Simulation summary

crystal  system  theory  remark  result
W–O bond cleavage in WO2(OH)-OWO2OH (a cluster model of WO3) by H3PO4 in aqueous solution  6 additional explicit water molecules, 1 M etchant, pathway in which the metal first binds the incoming group  LC-ωPBE-D3(BJ)/SMD//B3LYP-D4  this method missed its lab check; the change with temperature is unreliable; the vibrations don't confirm a saddle; the metal has fewer neighbors than in many solids, so may react far more easily than its film; the metal may hold too few waters; ωB97M-V's barriers on metals are below measured ones; forms with a further bridge, which can be much lower, were left out  log10 of the Eyring rate per bond in s⁻¹ (80 °C, 1 mol/L of etchant) 7.0; log10 of the Eyring rate per bond in s⁻¹ (160 °C, 1 mol/L of etchant) 8.0
aqueous cleavage of the Si-P bond of SiF3-PH2 (a cluster model of phosphorus-doped silicon) by HF  microsolvated by 3 extra waters, 1 mol/L etchant, associative route  DLPNO-CCSD(T)/CBS//B3LYP-D4 plus ωB97M-V/SMD solvation  this method missed its lab check; the change with temperature is unreliable  log10 of the Eyring rate per bond in s⁻¹ (80 °C, 1 mol/L of etchant) 5.0
H3PO4-mediated hydrolytic Ge–Ge scission of GeH(OH)2-GeH3, a cluster model for germanium, in water  3 extra explicit H2O, [etchant] = 1 M, direct route, no adduct  ωB97M-V/C-PCM//B3LYP-D4  this method missed its lab check; the change with temperature is unreliable; ωB97M-V's barriers for Ge and SiGe are far above those from measured etch rates  log10 of the Eyring rate per bond in s⁻¹ (80 °C, 1 mol/L of etchant) -11.6; log10 of the Eyring rate per bond in s⁻¹ (160 °C, 1 mol/L of etchant) -8.9
the aqueous cleavage of the Si-O bond of Si(OH)F2-OSi(OH)3 (a cluster model of SiO2) by water (helped by NH3)  3 further explicit waters, etchant at 1 mol/L, associative path  LC-ωPBE-D3(BJ)/SMD//B3LYP-D4  this method missed its lab check; the change with temperature is unreliable  log10 of the Eyring rate per bond in s⁻¹ (80 °C, 1 mol/L of etchant) 4.4
reaction in which H2O2 in water oxidizes the silicon–germanium bond of the SiGe model cluster SiF3-Ge(GeH3)3  stepwise oxidative pathway, 1 M etchant, 3 added explicit waters  ωB97M-V/C-PCM//B3LYP-D4  this method missed its lab check; the change with temperature is unreliable; ωB97M-V's barriers for Ge and SiGe are far above those from measured etch rates  log10 of the Eyring rate per bond in s⁻¹ (80 °C, 1 mol/L of etchant) 0.3
aqueous cleavage of the Si-O bond of Si(OH)2F-OH by HO2⁻ (keeping its O-O bond)  microsolvated by 3 extra waters, 1 mol/L etchant, associative route  ωB97M-V/C-PCM//B3LYP-D4  this method missed its lab check; the change with temperature is unreliable  log10 of the Eyring rate per bond in s⁻¹ (80 °C, 1 mol/L of etchant) 4.5
HF2⁻ attack on SiH(GeH3)(OH)–H (molecular model of SiGe) in water with rupture of the Si–H bond  microsolvated by 3 extra waters, 1 mol/L etchant, associative route  r²SCAN-D4/SMD//B3LYP-D4  this method missed its lab check; the change with temperature is unreliable  log10 of the Eyring rate per bond in s⁻¹ (80 °C, 1 mol/L of etchant) 3.4
aqueous reaction of the HF2⁻ ion with TaO(OH)2-NHTaO(OH)2 (a model cluster for the oxidised surface of tantalum nitride) that breaks the Ta–N bond  3 additional explicit water molecules, 1 M etchant, pathway in which the metal first binds the incoming group  r²SCAN-D4/SMD//B3LYP-D4  this method missed its lab check; the metal has fewer neighbors than in many solids, so may react far more easily than its film; the metal may hold too few waters; ωB97M-V's barriers on metals are below measured ones; forms with a further bridge, which can be much lower, were left out  log10 of the Eyring rate per bond in s⁻¹ (25 °C, 1 mol/L of etchant) 5.3
scission of the Si–P linkage in SiF3–PH2 (cluster representing Si:P) by the OH⁻ anion in water  microsolvated by 3 extra waters, 1 mol/L etchant, associative route  LC-ωPBE-D3(BJ)/SMD//B3LYP-D4  this method missed its lab check; the change with temperature is unreliable  log10 of the Eyring rate per bond in s⁻¹ (80 °C, 1 mol/L of etchant) 2.7
OH⁻-mediated Si–N bond scission in the SiCN model cluster SiF3-NHCH3 in water  microsolvated by 3 extra waters, 1 mol/L etchant, associative route  r²SCAN-D4/SMD//B3LYP-D4  this method missed its lab check; the change with temperature is unreliable; ωB97M-V's Si-N barriers are far below those from measured etch rates  log10 of the Eyring rate per bond in s⁻¹ (80 °C, 1 mol/L of etchant) 6.4
the aqueous cleavage of the Ge-O bond of Ge(OH)3-OGe(OH)3 (a cluster model of GeO2) by H3PO4  1 further explicit water, etchant at 1 mol/L, associative path  r²SCAN-D4/SMD//B3LYP-D4  this method missed its lab check; the change with temperature is unreliable  log10 of the Eyring rate per bond in s⁻¹ (80 °C, 1 mol/L of etchant) 7.4; log10 of the Eyring rate per bond in s⁻¹ (160 °C, 1 mol/L of etchant) 7.0
Si–O bond cleavage in the silicon oxynitride cluster model Si(NH2)3-OSiH3 by H2F3⁻ in aqueous solution  microsolvated by 3 extra waters, 1 mol/L etchant, associative route  LC-ωPBE-D3(BJ)/SMD//B3LYP-D4  this method missed its lab check; the change with temperature is unreliable; probably overstates the barrier, as another protonated group would leave first  log10 of the Eyring rate per bond in s⁻¹ (80 °C, 1 mol/L of etchant) -0.4